r2SCAN+U run on MnMoO4 (manganese molybdate) [Cmcm, no. 63] finished: maximum local magnetic moment = 4.18 μ_B, μ_0M_s = 0.00 T, E(lowest non-FM order) − E(FM) = -7 meV per magnetic atom
r2SCAN run on SrPtO3 [Pnma] finished: crystal density = 8.64 g/cc, decomposition energy (negative if stable) = -18 meV per atom, atomization energy per atom = 4.93 eV per atom
r2SCAN run on PdIr2O6 [P4_2/mnm, no. 136] finished: crystal density = 10.09 g/cc, decomposition energy (negative if stable) = 9 meV per atom, atomization energy per atom = 4.72 eV per atom, density of states at the Fermi level = 0.38 per eV per atom
r2SCAN run on LaPd3Si2 [Imma, no. 74] finished: volume = 17.4 Å^3/atom
r2SCAN run on Li9Ni8Al19H [Cm, no. 8], spin polarisation off finished: volume = 12.5 Å^3/atom
r2SCAN run on Co4PdGa2Al3 [P4/mmm, no. 123] finished: formation energy = -0.46 eV per atom
r2SCAN+U run on Na2ZnNiO4 [P2/c] finished: net magnetization = 0.00 μ_B/atom
G₀W₀@r2SCAN run on Rb2BaCr2O8 [R-3m, no. 166] finished: computed Eg^QP (G₀W₀) = 5.62 eV
r2SCAN+U run on MnInPO4 [Pna21] finished: crystal density = 4.07 g/cc, decomposition energy (negative if stable) = 55 meV per atom
r2SCAN run on Nb2BN [Cmcm, no. 63] finished: incompressibility = 299 GPa
r2SCAN+rVV10 run on K5Zr8W44Bi8 [P4/mmm] finished: formation energy = -0.05 eV per atom
the study of doping limits (r2SCAN+rVV10, against HSE06's band edges) run on KNaZn2P2 [P-3m1] finished: p-type Fermi-level pinning energy above the valence-band maximum = -0.77 eV, n-type doping limit below the conduction band minimum = -0.13 eV
r2SCAN run on ordered Hf0.8Zr0.2C [I4/m, no. 87], dilute Cu solute finished: dissolution energy of copper = 1.98 eV, Cu solution enthalpy at saturation = 2.01 eV, Cu impurity relaxation volume Ω_rel = 10.0 Å3, excess of the dissolution enthalpy at saturation over its element-referenced value = 0.03 eV
r2SCAN+rVV10 run on BaAc6Sb4Te2Se [I4/mmm, no. 139] finished: surface energy of the most stable facet and termination = 0.47 J/m2, WF of the most easily formed facet in its most stable termination = 1.51 eV
r2SCAN run on TaMoSe2S2 [P2/c] finished: volume = 21.1 Å^3/atom
r2SCAN+rVV10 run on Li12Cu10Te11 [C2] finished: shear modulus μ = 33 GPa, Young modulus = 82 GPa